First-principles data

Crystal	System	Method	Remark	Longitudinal sound speed along c at open circuit [km/s]
ZnO (wurtzite), Li content 16.7% and Sc content 16.7% of cation sites	σ = 0, single SQS configuration, Zn<sub>32</sub>Li<sub>8</sub>Sc<sub>8</sub>O<sub>48</sub>	r2SCAN	not checked against measurements	5.87
ZnO (wurtzite), Li content 25% and Sc content 25% of cation sites	σ = 0, single SQS configuration, Zn<sub>24</sub>Li<sub>12</sub>Sc<sub>12</sub>O<sub>48</sub>	LDA	not checked against measurements	6.02